Computed values

H in Cmmm, No. 65
functional: HSE06@PBE
theoretical bandgap: 9.80 eV
expt.: H2 (solid, P63/mmc): optical gap 11.1 eV (solid hydrogen, absorption edge, approximate)

IrPdNi2Si2Ge2 in Pm, No. 6, under biaxial strain of +0.75% in the (001) plane
functional: DFT-PBEsol
DOS within ~0.2 eV of E_F: 0.302 states/eV per atom
strain energy: 1.321 meV/atom
avg. in-plane stress (+ = tension): 1.974 GPa

Ga2TeSe in P-6m2, No. 187, -0.8% uniaxial deformation along [11-20]
functional: PBE+D3(BJ)
remark: doubtful: the gap is so narrow that the bands may be inverted
m_h* (harmonic average over directions): 0.098 m_e

Mg2PtPd in Fm-3m, No. 225
functional: DFT-PBE
DOS within ~0.2 eV of E_F: 0.372 states/eV per atom
mean Fermi speed: 7.669 10⁵ m/s

Ga3PAs2 in P3m1, No. 156, cell parameters taken from Al3PAs2
functional: DFT-PBEsol
m_h* (harmonic average over directions): 0.084 m_e

HfSn3S8 in P2/m, No. 10, under biaxial strain of +0.5% in the (001) plane
functional: PBE+D3(BJ)
unit-cell edge length a: 6.385 Å
b-axis lattice constant: 3.663 Å
lattice parameter c: 11.56 Å
theoretical density: 4.858 g/cc
average distance from each atom to its closest neighbor: 2.569 Å
shortest center-to-vertex distance in the Sn coordination polyhedron: 2.568 Å

MnV in P-6m2, No. 187
functional: DFT-PBEsol
magnetic moment per atom: 0.70 μ_B/atom

HgZnSe2 in P6_3mc, No. 186
functional: DFT-r2SCAN
remark: without LO-TO splitting
top zone-centre optical mode: 229 cm^-1

Ga4PAs2Sb in Pm, No. 6, under biaxial strain of -1% in the (100) plane
functional: DFT-PBEsol
strain energy: 2.447 meV/atom
avg. in-plane stress (+ = tension): -1.569 GPa

Heusler MnCo2Sb in Fm-3m
functional: DFT-PBEsol
mean atomic volume: 13.1 Å^3/atom

SiGe in Ama2, No. 40, -1.6% uniaxial deformation along [100]
functional: DFT (LDA)
strain energy: 2.662 meV/atom
uniaxial normal stress (compression negative): -2.609 GPa

Sc2PtLi in Fm-3m
functional: DFT-PBE
lowest q = 0 optical phonon frequency ν_opt (minus sign if imaginary): 133.6 cm^-1